We ran r2SCAN+rVV10 on Hf2Br6Cl in C2/m and found that its crystal density is 5.40 g/cc, its E_compound − E_competing phases is 22 meV atom⁻¹ and its E_coh per atom is 4.22 eV/atom.